As2SSe2 (space group C2/m) / r2SCAN+D3(BJ) / 50th-percentile optical transition energy 2.427 eV
hexagonal SiO2 (silicon(IV) oxide) (space group P6_322), rhenium replacing silicon, 25% Re / DFT (r2SCAN) (remark: doubtful: differences from other cells or methods may come from unequal k-meshes, smearings or other settings) / largest on-site spin moment 0.495 μ_B
monoclinic SrIrO4 (space group C2/c) / DFT (r2SCAN) / V/N 14.9 Å3/atom
MgSc3Ir2, (110) thin film, about 9 Å thick (on the ordered crystal's own axes), with Ni for the outermost Ir / DFT (PBEsol) / nearest-neighbor distance averaged over all atoms 2.666 Å / vertical distance between the top and bottom atoms 6.769 Å / distance from a substituted site to the nearest host atom in the film 2.513 Å